DFT results

1. CdGe(SO₄)₂ [C2/m]: r2SCAN magnetization M 0.0 Bohr magnetons per atom
2. NbNi₈InGa₆ [Pm-3m]: r2SCAN+rVV10 magnetization M 0.0 Bohr magnetons per atom
3. Ba₂Sb [I4/mmm]: r2SCAN+rVV10 (remark: the magnetic order is undecided) magnetization M 0.0 Bohr magnetons per atom
4. Cs₆NbSb₃ [P2₁/m]: r2SCAN+rVV10 magnetization M 0.0 Bohr magnetons per atom
5. Tl₄HfTiO₁₀ [P2₁/m]: HSE06 magnetization M 0.0 Bohr magnetons per atom
6. gallium sesquisulfide [P6₃cm]: r2SCAN magnetization M 0.0 Bohr magnetons per atom
7. HoHI₂ [P6₃/mmc]: r2SCAN+rVV10 (remark: 4f moments left out) magnetization M 0.0 Bohr magnetons per atom
8. ScMg₇ [P-43m]: r2SCAN magnetization M 0.0 Bohr magnetons per atom
9. NdThTaSiO₈ [C2]: r2SCAN (remark: 4f moments left out) magnetization M 0.0 Bohr magnetons per atom
10. Ba₂(AsO₄)Cl [Pbcm]: r2SCAN magnetization M 0.0 Bohr magnetons per atom
11. vanadium monoxide [Pmmn]: HSE06 magnetization M 0.0 Bohr magnetons per atom
12. Mo₇Se₈ [P3₁]: r2SCAN (remark: the magnetic order is undecided) magnetization M 0.1 Bohr magnetons per atom
13. Be₂BPN₄ [I-4]: PBEsol magnetization M 0.0 Bohr magnetons per atom
14. Mn₅Pt₅Sb₄ [I-4]: r2SCAN (remark: the magnetic order is undecided) magnetization M 0.0 Bohr magnetons per atom
15. Ba₃₁YO₃₁N [P4mm]: r2SCAN0 magnetization M 0.0 Bohr magnetons per atom
16. Tl₂ZnSiS₄ [I-4]: r2SCAN+rVV10 magnetization M 0.0 Bohr magnetons per atom